DFT results

formula, symmetry, theory, remark, heat of formation [eV atom⁻¹], experiment
Tl2O2ClBr, Pmm2, rVV10, -, -0.79, -
Cs2TcBr6, Fm-3m, optB88-vdW, doubtful: it includes the strain energy of another functional's geometry, -1.40, -
Zn₂SnSe₄, "P4̄2m, No. 111", PET-MAD-S 1.6 (machine-learned potential), -, -0.65, -
La₄RuIr, "Cmmm, No. 65", DFT-PBEsol, -, -0.34, -
TiRuIr2O8, Imm2, MS-PBEl, -, -1.25, -
ytterbium(II) bromide, "Pbcn, No. 60", DFT-r2SCAN, -, -2.30, -
Rh4CuAl5, P4/mmm, DFT-r2SCAN, -, -0.99, -
InBSb2, P3m1, BEEF-vdW, -, 0.46, -
LaZn5Ga2, Immm, DFT-r2SCAN, -, -0.33, -
BaPt₄Si₄, "I4/m, No. 87", optPBE-vdW, doubtful: it includes the strain energy of another functional's geometry, -0.75, -
FeCo₃Pd₂, "P3m1, No. 156", vdW-DF2, doubtful: it includes the strain energy of another functional's geometry, 0.20, -
Ti₆Sn₂O, "Fm3̄m, No. 225", DFT-HSE06, doubtful: it includes the strain energy of another functional's geometry, -0.81, -
InHBr, "C2/m, No. 12", DFT (LDA), doubtful: it includes the strain energy of another functional's geometry, -0.50, -
LaPtSi₂, "Cmcm, No. 63", BEEF-vdW, doubtful: it includes the strain energy of another functional's geometry, -0.97, -
hexagonal zinc selenide, -, DFT-HSE06, -, -0.87, ZnSe (F-43m): formation enthalpy -163 kJ/mol (298 K)
Li₂Hf₃ZrN₆, "Cm, No. 8", DFT-PBEsol, doubtful: it relaxed to a cell whose proportions differ from the given one's by over 8%, -1.66, -
Ba₂HgAs₂, "Cmc2₁, No. 36", WC, doubtful: it includes the strain energy of another functional's geometry, -0.92, -
WNi₃Ru, "Cm, No. 8", DFT-PBEsol, -, -0.02, -
Pd₄CuIn, "C2/m, No. 12", DFT-HSE06, doubtful: it includes the strain energy of another functional's geometry, -0.45, -
Mo₃Te₂Se₄, "Cm, No. 8", optB88-vdW, doubtful: it includes the strain energy of another functional's geometry, -0.45, -
Cu₃Au₂Sn, "C2, No. 5", r²SCAN+SOC, -, 0.01, -
HgAsP, "R3m, No. 160", DFT-PBEsol, -, 0.09, -
Ba₄In₄As₃P, "Pm, No. 6", DFT-r2SCAN, -, -1.00, -
Zr5GaSn2, I4/mcm, BEEF-vdW, doubtful: it includes the strain energy of another functional's geometry, -0.54, -